Calculated properties

Compound & Symmetry & Method & K$_{0}$ [GPa] \\
\hline
La$_{4}$AsS$_{3}$ & I4/mmm, no. 139 & r2SCAN+rVV10 & 83 \\